Calculated properties

transition-state theory on RPBE//r²SCAN+rVV10 run on Ta(110) whose terrace holds 3.3 Cl atoms per nm², etch step *TaCl + *Cl → TaCl2(g) (the Ta is an adatom, and takes Cl from the terrace), A = 1.23 nm² per surface cell (remark: not checked against measurements; the products lie above the transition state) finished: log10 k for crossing the barrier at 25 °C (k in s⁻¹) = 8.5, log10 k for crossing the barrier at 250 °C (k in s⁻¹) = 10.5, log10 k for crossing the barrier at 600 °C (k in s⁻¹) = 11.5
transition-state theory on r²SCAN+rVV10 run on clean Si0.75Ge0.25(001)-2×1, reaction SiH2Cl2(g) → SiHCl2* + H* (dissociative adsorption) at the two atoms of one dimer (bare Si and bare Si), 2.41 nm² cell (remark: this method missed its lab check on barriers; one random arrangement of the alloy) finished: log10 k_ads→TS (k in s⁻¹) at 800 °C = 10.6, log10 k_ads→TS (k in s⁻¹) at 1000 °C = 10.7
transition-state theory on rev-vdW-DF2//r²SCAN+rVV10 run on otherwise H-covered Si(001)-2×1 with rebonded SB steps, reaction SiH2Cl2(g) → SiHCl2* + H* (dissociative adsorption) at the two atoms of the upper terrace's last dimer (bare Si and bare Si), 4.73 nm² cell (remark: r2SCAN+rVV10 missed its lab check on barriers) finished: log10 k_ads→TS (k in s⁻¹) at 800 °C = 10.4
transition-state theory on ωB97M-V//r²SCAN+rVV10 run on amorphous SiO2 with 4.1 OH/nm², reaction O-H* + (O)2GaEt* → (O)3Ga* + C2H6 (later ligand exchange; following O-H* + GaEt3 → O-GaEt2* + C2H6 and then O-H* + O-GaEt2* → (O)2GaEt* + C2H6; the grafted Ga is bonded to two O of the surface), lateral cell area of 1.45 nm² (remark: r2SCAN+rVV10 missed its lab check on barriers; may be largely strain; one patch of a glass that a learned potential made) finished: log10 k (k in s⁻¹) at 100 °C = -13.2, log10 k (k in s⁻¹) at 200 °C = -7.8, log10 k (k in s⁻¹) at 300 °C = -4.3, log10 k (k in s⁻¹) at 400 °C = -1.8